Computed values

r2SCAN on r2SCAN+rVV10 geometries run on clean Ir(111), surface Ir atom (bonded to 9 Ir, and to O of the adsorbate; 0.1 Å above the adsorbate-free surface's top heavy atom) beside intact adsorbed acetic acid, coverage 0.98 per nm² finished: net Bader charge of the iridium atom in the ground state = 0.15 e, Bader charge on Ir in the core-hole state, including the charge of the hole = -0.01 e